DFT results

At the r2SCAN level, Mo2Rh2Pt5 (C2/m, no. 12) shows a minimum interatomic distance of 2.704 angstrom. At the HSE06 level, Bi2O2Se (C2/c) shows a minimum interatomic distance of 2.152 angstrom.